Crystal  Space group  Theory  Result
yttrium iridium silicide Y2Ir3Si5  Ibam  DFT (r2SCAN)  D_calc 9.01 g/cm^3; signed distance to the hull of all other phases (positive above) -42 meV per atom; atomization energy per atom 6.34 eV/atom; electronic DOS g(EF) 0.33 per eV per atom
LaB3O6  Cc  hybrid DFT (HSE06)  net magnetization 0.0 Bohr magnetons per atom